At the mBEEF level, a neutral V_Ti center in Al5RuTi [P4/mmm] (28-atom supercell) shows a density of states within about 0.4 eV of the Fermi level of 0.368 states/eV per atom.
According to DFT-HSE06, SrAuSbTe3 [P21/m] has a lattice constant a of 8.980 Å, a lattice constant b of 4.422 Å, a lattice constant c of 9.746 Å, a density of 6.895 g/cm³, a mean distance to the nearest neighbour of 2.978 Å and a β of the conventional cell of 100.9 °.
At the BEEF-vdW level, a Br_Se center (site 2 of 2) in CrV2S4Se2 [P3m1] (1 of 8 replaced) (remark: doubtful: the moment doesn't fit the electron count, so bands are partly filled on this k-mesh) shows a net spin moment of the cell of 10.37 μB and a largest spin moment on one atom of 1.567 μB.
According to rev-vdW-DF2, a neutral V_Au center in In4AgAu [P4/mmm] (24-atom supercell) has a density of states within about 0.4 eV of the Fermi level of 0.383 states/eV per atom.
At the DFT-PBEsol level, SnCd2Pd3Gd3 [Amm2] shows a volume of 21.4 Å³/atom.
According to PET-OMat-S (machine-learned potential), VCrFe4Pt18 [I4/mmm] (remark: not the ground state) has a volume of 14.9 Å³/atom.
At the r2SCAN+rVV10 level, a Sn_Pt center in CaF2-type platinum dialuminide (1 of 16 replaced) (remark: doubtful) shows a substitution energy of 2.75 eV.
According to DFT-r2SCAN, YMnCrSi2 [I-4m2] has a density of states within about 0.4 eV of the Fermi level of 0.428 states/eV per atom, a spin polarisation near the Fermi level of 6.52 % and a largest spin moment on one atom of 3.479 μB.